Computed values

Q: What does PBEsol give for a (001)-oriented surface of NaScGe₂O₆ [C2/c, no. 15] (10.7 Å film)?
A: The valence band maximum below the vacuum level is 5.98 eV.

Q: What does r²SCAN give for the (1 0 1) facet of MoCo<sub>3</sub>Al<sub>2</sub> [P4/mmm, #123] (10.5 Å thick layer)?
A: The work function φ is 4.09 eV.

Q: What does HSE06 give for the (10-10) surface of Mg3RhAg2 [P-3m1] (11.8 Å film)?
A: The theoretical band gap E<sub>g</sub> is 0.00 eV.

Q: What does PBEsol give for a neutral Ga vacancy in Ag2GaGeTe4 [I-4] (32-atom cell, from the pure elements)?
A: The formation energy is 0.22 eV.